Simulation summary

We ran HSE06 ΔSCF on r2SCAN geometries on Hf incorporated on the Zr sublattice complexed with Hf incorporated on the Zr sublattice in m-O2Zr (charge 0, atom: O with 2 Hf at 2.14 to 2.25 Å and 2 Zr at 2.17 to 2.28 Å, 2.1 Å from the defect) (remark: such values missed their lab check) and found that its core-level O 1s binding-energy shift (relative to the same site in the perfect crystal) is 0.02 eV and its core-level O 1s binding-energy shift (relative to the mean over O's sites in the perfect crystal) is 0.27 eV. We ran r2SCAN ΔSCF on an O atom (neighbours Ga at 1.88 Å (which has 5 O), Ga at 1.92 Å (5 O), Ga at 1.92 Å (5 O)) in amorphous In-Ga oxide (In:Ga = 1:5) (defect-free, quenched sample 7) (remark: not checked against measurements; a learned potential made the glass) and found that its core-level O 1s binding-energy shift (relative to its element's mean in the defect-free film) is -0.35 eV. When an O atom (neighbours Zn at 1.88 Å (which has 4 O), Zn at 2.04 Å (4 O), In at 2.24 Å (6 O), In at 2.30 Å (5 O); 2.37 Å from the defect) at interstitial H (charge -1; as H on metal; nearest metals Zn at 1.6 Å, In at 1.8 Å, Zn at 2.4 Å, Zn at 2.9 Å and Zn at 3.1 Å) in amorphous In-Zn-O with In:Zn = 1:2 is calculated with HSE06 ΔSCF on r2SCAN geometries (remark: not checked against measurements; a learned potential made the glass; usually not the lowest form at this charge; without the cell's charged background, about 0.2 eV higher per unit of positive charge), the core-level O 1s binding-energy shift (relative to its element's mean in the defect-free film) is -0.46 eV. We ran HSE06 ΔSCF on an O atom (bonded to 1 Si at 1.59 Å and 1 Hf at 2.03 Å with an angle of 100°; 4.5 Å from the defect's centre; 0.8 Å into the amorphous SiO2 from the interface) at an O vacancy (charge 0; 0.4 Å into the orthorhombic Hf0.5Zr0.5O2 from the interface) in a stack of orthorhombic Hf0.5Zr0.5O2(100) on amorphous SiO2 (remark: atoms' shifts narrowly missed their lab check; one small model of the interface; the alloy is an ordered stand-in; includes this model's interface dipole) and found that its core-level O 1s binding-energy shift (relative to the mean line inside the orthorhombic Hf0.5Zr0.5O2 without the defect) is -0.35 eV. We ran PBEsol ΔSCF on r2SCAN+rVV10 geometries on an O atom (in C4H10AlO; bonded to C and Al, and to Hf of the surface) of the adsorbed product of the step O-H* + AlMe2(OiPr) → O-AlMe(OiPr)* + CH4 on OH-terminated amorphous HfO2 (6.7 OH nm⁻²) (at a coverage of 0.84/nm²) (remark: not checked against measurements; one small patch, and a learned potential made the glass; the product may have lower forms) and found that its core-level O 1s binding-energy shift (relative to O bonded to C and Al in gaseous AlMe2(OiPr)) is -0.56 eV. We ran r2SCAN ΔSCF on HSE06 geometries on an O atom (bonded to 2 Si at 1.63 to 1.64 Å with an angle of 134°; 4.0 Å from the defect's centre; 2.6 Å into the amorphous SiO2 from the interface) at an O vacancy (charge 0; 5.6 Å into the amorphous SiO2 from the interface) in a stack of SiO2/Si0.5Ge0.5(001) strained to Si (remark: atoms' shifts narrowly missed their lab check; one small model of the interface; the alloy is an ordered stand-in) and found that its core-level O 1s binding-energy shift (relative to the same atom without the defect) is 0.05 eV. We ran r2SCAN ΔSCF on HSE06 geometries on an O atom (bonded to 1 H at 0.97 Å, 1 Si at 1.70 Å and 1 Zr at 2.22 Å; bonded to the added H; 2.3 Å into the amorphous SiO2 from the SiO2/Hf0.5Zr0.5O2 interface nearest the channel's lower face) at interstitial H (charge +1; 2.8 Å into the amorphous SiO2 from the SiO2/Hf0.5Zr0.5O2 interface nearest the channel's lower face) in a stack of Hf0.5Zr0.5O2/SiO2 gate stack on Si(001) (remark: atoms' shifts narrowly missed their lab check; one small model of the interface) and found that its core-level O 1s binding-energy shift (relative to the same atom without the defect) is 2.95 eV. When a surface O atom (bonded to 2 H and 2 La; donating 2 H bonds to O; 0.3 Å above the adsorbate-free surface's top heavy atom) beside reacted HCl (split into Cl (on La) and H (on O)) on hydroxylated h-La2O3(0001) with 10.0 OH nm⁻² (at a coverage of 0.83/nm²) is calculated with r2SCAN ΔSCF on r2SCAN+rVV10 geometries (remark: its lab check passed, but had no case like this; one of several forms of this termination; the surface is metastable, as it has a lower form; the substrate's O line converged slowly; other products may be lower; a little less sure, as it converged slowly), the core-level O 1s binding-energy shift (relative to the substrate's own line) is 4.08 eV and the final-state (screening) part of the O 1s shift (relative to the substrate's own line) is 1.98 eV.